Simulation summary

- iron(III) oxide-hydroxide (FeO(OH)) (space group R3m): r²SCAN+rVV10 rigidity modulus 36 GPa, Young's modulus E 97 GPa
- LiAl2O4H (space group R-3m): r2SCAN meta-GGA bulk elastic modulus 166 GPa
- PdSnS (space group P2_13): HSE06 hybrid DFT calculated Eg (direct) 0.70 eV
- W5Si3-type Cr5Si3: r2SCAN meta-GGA mass density 5.86 g/cm3, ΔE vs. competing phases 26 meV/atom, crystal binding energy relative to isolated atoms 4.12 eV/atom, N(EF) 0.53 per eV per atom; vs experimental value: density 5.864 g/cm³ (X-ray)
- beta-manganese monoboride, (110) surface: r2SCAN meta-GGA workfunction 4.5 eV
- CsTl3Br4 (space group Pm-3m): r²SCAN+rVV10 mean atomic volume 39 A^3/atom
- CdIn (space group R-3m): r2SCAN meta-GGA mass density 7.87 g/cm3, crystal binding energy relative to isolated atoms 1.70 eV/atom, N(EF) 0.38 per eV per atom
- Ta3WS8 (space group Imm2): r²SCAN, for the best-conducting or the mean polarisation first plasmon energy Ep (best-conducting or mean polarisation) 1.09 eV